Q: What does HSE06 give for the (110) cubic PdNiZnIn surface (F-43m) (thickness t = 8.7 Å)?
A: The computed band-gap energy is 0.00 eV.

Q: What does M06-HF give for Na3TeF (Pm-3m)?
A: The computed band-gap energy is 7.81 eV.

Q: What does HSE06 give for LaNiGe2 (Pnma)?
A: The computed band-gap energy is 0.00 eV.

Q: What does PBEsol give for Cu3AsTe4 (Pmn21)?
A: The computed band-gap energy is 0.00 eV.

Task: estimate the r2SCAN+D3(BJ)-ATM result for orthorhombic BeCdSe2 (Pmc21).
Answer: computed band-gap energy 2.10 eV

Q: What does r2SCAN+SOC give for Pt2Ni (I4/mmm)?
A: The computed band-gap energy is 0.00 eV.

Q: What does r2SCAN give for the (100) monoclinic Pt2Pd4In surface (C2/m) (thickness t = 8.6 Å)?
A: The computed band-gap energy is 0.00 eV.

Q: What does HISS give for the (11-20) surface of Cd4ZnS5 (R3m) (8.1 Å film)?
A: The computed band-gap energy is 3.20 eV.